DFT results

[r2SCAN+rVV10//rev-vdW-DF2] C2H5-precovered Ru(0001) (4.9 C2H5 per nm²) with adsorbed N2O, in-plane cell area 1.02 nm² (remark: the same calculation in rev-vdW-DF2 missed its lab check on clean surfaces; the layer has a lower arrangement that the search missed; the search may have missed a lower arrangement of the layer): adsorption energy (negative if bound) = -1.50 eV
[rev-vdW-DF2] Pt(CH2CHCH2)2 adsorbed on Pt(111) (remark: this method missed its lab check): adsorption energy (negative if bound) = -3.27 eV, formation energy (against Pt(s), CH4(g) and H2(g)) = 4.33 eV